First-principles data

## Ag1 Al2 Ga1 Li4 (P-4m2, No. 115)
DFT (r2SCAN) results
silver electric field gradient (Vzz): -2.39 ×10²¹ V/m²
η of the EFG at Ag: 0.00
gallium electric field gradient (Vzz): 1.30 ×10²¹ V/m²
η of the EFG at Ga: 0.00
Ga quadrupolar coupling constant CQ (absolute value): 5.37 MHz
highest pure quadrupole resonance frequency of gallium: 2.69 MHz